Calculated properties

| Crystal | Space group | Theory | Density of states within about 0.4 eV of the Fermi level [states/eV per atom] |
|---|---|---|---|
| LaMg4 | Fmmm | DFT (PBEsol) | 0.756 |